Computed values

Ca-Pd-Pt-Al compound Ca₂PdPt₃Al₄ (P4̄m2, no. 115) | r²SCAN | average QTAIM charge of Ca 1.45 e | average QTAIM charge of Pd -1.45 e | average QTAIM charge of Pt -2.93 e | average QTAIM charge of Al 1.83 e
AlTa₄Se₈ (aluminum tantalum selenide) (F4̄3m, no. 216) | r²SCAN | average QTAIM charge of Al 2.19 e | average QTAIM charge of Ta 1.51 e | average QTAIM charge of Se -1.03 e
Sc6MnCu5 (Immm) | r²SCAN | average QTAIM charge of Sc 1.46 e | average QTAIM charge of Mn -0.98 e | average QTAIM charge of Cu -1.56 e
Ti4ZnGa5 (P4/m) | r²SCAN | average QTAIM charge of Ti 1.06 e | average QTAIM charge of Zn -0.67 e | average QTAIM charge of Ga -0.71 e
Zr-Cu-Zn compound Zr₂Cu₂Zn₁₅ (R3̄m, no. 166) | r²SCAN | average QTAIM charge of Zr 1.48 e | average QTAIM charge of Cu -0.26 e | average QTAIM charge of Zn -0.16 e
C₁₇H₁₃FN₂OS (P1̄, no. 2) | r2SCAN+rVV10 | average QTAIM charge of C 0.18 e | average QTAIM charge of H 0.10 e | average QTAIM charge of O -1.21 e | average QTAIM charge of N -1.30 e | average QTAIM charge of S 0.04 e | average QTAIM charge of F -0.69 e
HgGa₂TeS₃ (P1, no. 1) | r2SCAN+rVV10 | average QTAIM charge of Hg 0.46 e | average QTAIM charge of Ga 1.16 e | average QTAIM charge of Te -0.28 e | average QTAIM charge of S -0.83 e
CsMgAsO₄ (R3̄, no. 148) | r²SCAN | average QTAIM charge of Cs 0.87 e | average QTAIM charge of Mg 1.77 e | average QTAIM charge of As 2.80 e | average QTAIM charge of O -1.36 e